Calculated properties

* (110) MgSc2Ir surface in P4/mmm, 4.4 Å thick: PBEsol vacuum work function 3.46 eV
* (101) Ta2Mo5 surface in I4/mmm, 9.4 Å thick: PBEsol vacuum work function 3.84 eV